LDA (VWN) predicts that AgMgCl$_3$ (R$\bar{3}$) ((0001) plane strained biaxially by +4.5%) has a calculated electronic band gap of 2.82 eV.
r2SCAN meta-GGA gives Ga$_2$InPAs$_2$ (Imm2) a calculated lowest direct band-gap energy E$_{dir}$ of 0.763 eV.